Computed values

Task: estimate the PET-OMAD-S (machine-learned potential) result for half-Heusler HfPtGe (biaxial ε<sub>∥</sub> = +0.8%, (111) plane).
Answer: average volume per atom 19.1 Å^3/atom